rhombohedral Bi(11-20) surface, 6.9 Å thick film by DFT-PBE → surface energy per unit area 0.37 J m-2; vs experiment: Bi (phase not stated): mean surface energy = 0.55 J/m² (523 K)
D019 YAl3 [P63/mmc], (0001) surface, 9.1 Å film by DFT-PBEsol → surface energy per unit area 1.38 J m-2
ordered Ge<sub>0.5</sub>Si<sub>0.5</sub>O<sub>2</sub>(100) surface [P-42<sub>1</sub>m, #113], 4.4 Å thick film by MACE-MPA-0+D3(BJ) (machine-learned potential) → surface energy per unit area 0.76 J m-2
YScAlN<sub>3</sub> (yttrium scandium aluminum nitride) [P3m1, #156], (11-20) surface, 9.5 Å thick film by DFT (LDA) (remark: doubtful: it includes the strain energy of another functional's geometry) → surface energy per unit area 2.25 J m-2
Ag-Cu-Zn compound AgCuZn<sub>2</sub> [P4/mmm, #123], (110) surface, 8.5 Å thick film by DFT-PBE → surface energy per unit area 0.95 J m-2
Ag-Cu compound AgCu [P3m1, #156], (11-20) surface, 5.5 Å thick film by DFT-PBEsol → surface energy per unit area 1.31 J m-2
Cd<sub>3</sub>SSe<sub>2</sub>(100) surface [Imm2, #44], 6.5 Å thick film by DFT-PBE → surface energy per unit area 0.31 J m-2
B1 InSe(110) surface, 10.5 Å thick film by PET-OMat-S (machine-learned potential) → surface energy per unit area 0.18 J m-2
Ga<sub>2</sub>AlPAs<sub>2</sub>(010) surface [Cm, #8], 7.9 Å thick film by SCAN (remark: doubtful: it includes the strain energy of another functional's geometry) → surface energy per unit area 0.82 J m-2
Bi2Sb2Se3Te3 [C2/m], (010) surface, 6.3 Å film by DFT (LDA) (remark: doubtful: it includes the strain energy of another functional's geometry) → surface energy per unit area 0.69 J m-2
EuS [Fm-3m], (110) surface, 6.1 Å film by DFT-PBEsol → surface energy per unit area 1.10 J m-2
In<sub>2</sub>GaAs<sub>3</sub> (indium gallium arsenide) [Imm2, #44], (100) surface, 4.2 Å thick film by PBE+D3 (remark: doubtful: it includes the strain energy of another functional's geometry) → surface energy per unit area 0.54 J m-2
LiFeSSe [P3m1], (11-20) surface, 3.5 Å film by DFT (LDA) (remark: doubtful) → surface energy per unit area 0.31 J m-2
(010)-oriented Ta2WCN2 surface [Amm2, no. 38], film thickness 7.3 Å by DFT-PBEsol → surface energy per unit area 3.70 J m-2
InGa2Al3As6 [Cm], (010) surface, 18.3 Å film by DFT-PBEsol → surface energy per unit area 0.74 J m-2
Li<sub>2</sub>PdH<sub>4</sub> (lithium palladium hydride) [I4/mmm, #139], (101) surface, 7.4 Å thick film by SCAN (remark: doubtful: it includes the strain energy of another functional's geometry) → surface energy per unit area 0.26 J m-2
Pt(001) surface [Fm-3m, #225], 13.9 Å thick film by DFT-PBE → surface energy per unit area 1.89 J m-2; vs experiment: Pt (Fm-3m): mean surface energy = 2.28 J/m² (solid at melting point)
Li-Pd-In compound Li<sub>2</sub>PdIn [F-43m, #216], (110) surface, 8.9 Å thick film by CHGNet 0.3.0 (machine-learned potential) → surface energy per unit area 0.41 J m-2
CuPt-ordered InP<sub>0.5</sub>As<sub>0.5</sub>(11-20) surface, 6.3 Å thick film by PET-OMat-S (machine-learned potential) → surface energy per unit area 0.53 J m-2
Ca<sub>2</sub>PbO<sub>4</sub> (calcium lead oxide) [Pbam, #55], (010) surface, 14.9 Å thick film by DFT-PBE → surface energy per unit area 0.97 J m-2
CdHfO<sub>3</sub> (cadmium hafnium oxide) [R3c, #161], (11-20) surface, 11.0 Å thick film by DFT-PBEsol → surface energy per unit area 1.25 J m-2
Ru [Fm-3m], (111) surface, 17.6 Å film by MACE-MPA-0 (machine-learned potential) → surface energy per unit area 2.31 J m-2
ZrTiN (zirconium titanium nitride) [Cmmm, #65], (010) surface, 3.8 Å thick film by DFT (LDA) (remark: doubtful: it includes the strain energy of another functional's geometry) → surface energy per unit area 2.67 J m-2
NaCrSe<sub>2</sub> (sodium chromium selenide) [R-3m, #166], (11-20) surface, 5.6 Å thick film by PET-OMat-S (machine-learned potential) → surface energy per unit area 0.65 J m-2
Ga2PAs [Pmn21], (100) surface, 5.9 Å film by MACE-MPA-0 (machine-learned potential) → surface energy per unit area 0.66 J m-2
epsilon-AuSn<sub>2</sub>(100) surface, 10.6 Å thick film by DFT-PBE → surface energy per unit area 0.46 J m-2
Co<sub>3</sub>Ge<sub>2</sub> (cobalt germanide) [P-6m2, #187], (11-20) surface, 7.9 Å thick film by DFT-r2SCAN (remark: doubtful: it includes the strain energy of another functional's geometry) → surface energy per unit area 1.45 J m-2
Co2PtCu [Pmmm], (110) surface, 8.4 Å film by DFT-PBEsol → surface energy per unit area 1.98 J m-2
Cu3In2AlO6 [C2/m], (100) surface, 10.1 Å film by DFT-PBEsol → surface energy per unit area 1.24 J m-2
L11 CoPt(11-20) surface, 9.3 Å thick film by MEAM (force field) → surface energy per unit area 2.30 J m-2
face-centered cubic Co(110) surface, 3.7 Å thick film by DFT-PBE → surface energy per unit area 2.47 J m-2; vs experiment: Co (Fm-3m): mean surface energy = 2.282 J/m² (high temperature, near melting point)
In3Ga2As5 [Cm], (11-20) surface, 4.2 Å film by MACE-MPA-0 (machine-learned potential) → surface energy per unit area 0.41 J m-2